Calculated properties

- Zr6Al2P (P-62m): r2SCAN V/N 20.5 A^3/atom